Task: estimate the vdW-DF3-opt2 result for MgAl4As4Se [R3m] (remark: doubtful: it includes the strain energy of another functional's geometry).
Answer: ΔHf -0.7 eV/atom

Task: estimate the GGA-PBEsol result for Li2InGaSe4 [I-42m] (remark: doubtful).
Answer: static εr 9

Task: estimate the HSE06 result for BaNbSbO6 [Cm].
Answer: enthalpy of mixing ΔH_mix from the C2/m end members BaNb2O6 and BaSb2O6 23.70 meV/atom

Q: What does LDA give for Si2Ge3C [Imm2] ([010], [100] shear strain component = +2.25%)?
A: The electronic DOS in a window of about ±0.2 eV centered on the Fermi energy is 0.032 states/eV per atom, the strain energy is 1.533 meV/atom and the shear stress τ is 1.271 GPa.

Task: estimate the GGA-PBEsol result for Ag2AuAsSe4 [I-4].
Answer: ΔHf 0.0 eV/atom

Q: What does HSE06 give for Be3Hg2Se3Te2 [Cm]?
A: The calculated band gap is 1.2 eV.

Q: What does r²SCAN give for Hg3SSe2 [P3m1] (uniaxially strained by -0.8% along [11-20])?
A: The mean ε_trans is 0.307 %.

Q: What does PET-MAD-S 1.6 (machine-learned potential) give for In2Ge2Ga2Te3Se3 [Amm2]?
A: The V/N is 26 Å^3/atom.